Computed values

DFT-PBEsol run on α-cristobalite SiO2(101) with 4.9 single silanols per nm², band of the Si-O stretch of OH bonded to Si (mixed with the bend of OH bonded to Si; motion of the slab's own bonds; 7 modes per cell) at the reacting site before the step O-SiMe3* + WF6 → O-WF5* + SiMe3F (earlier: SiMe3(NMe2) binds at O-H and loses NMe2 as HNMe2), 1.6 nm² cell (remark: not checked against measurements) finished: IR intensity per cell from the dynamic dipole normal to the surface = 440 km/mol
DFT-PBEsol run on H/Si(001)-(2×1) (fully covered apart from the reacting sites), band of the Si-Cl stretch of Cl bonded to Si (2 modes per cell) at the reacting site after the step SiH2Cl2(g) → SiH2Cl* + Cl* (at the two atoms of one dimer (bare Si and bare Si)), 2.4 nm² supercell (remark: not checked against measurements; the product may have lower forms) finished: IR intensity per cell from the dynamic dipole normal to the surface = 33 km/mol
DFT-PBEsol run on hydroxylated monoclinic HfO2(001), with 7.6 bridging OH per nm², band of the O-H stretch of hydrogen-bonded OH bonded to two Hf (the higher in wavenumber of 2 such; one mode per cell) at the reacting site after the step O-H* + MoO2Cl2 → O-MoO2Cl* + HCl, 1.1 nm² cell (remark: not checked against measurements; the product may have lower forms) finished: IR intensity per cell from the dynamic dipole normal to the surface = 1.6 km/mol
DFT-PBEsol run on (0001) face of beta-Si3N4 carrying 6.0 NH2 sites and 6.0 NH sites per nm², band of the scissor of CH2 bonded to two C (2 modes per cell) at the reacting site after the step Ru(chd)(CO)3 → Ru(chd)(CO)2* + CO (chd = 1,3-cyclohexadiene), 1.5 nm² supercell (remark: not checked against measurements; the product may have lower forms) finished: IR intensity per cell from the dynamic dipole normal to the surface = 0.0 km/mol